DFT results

We ran PET-OMat-S (machine-learned potential) on Cd2ZnTe3 [Cmc21] and found that its ΔHf is -0.5 eV atom⁻¹.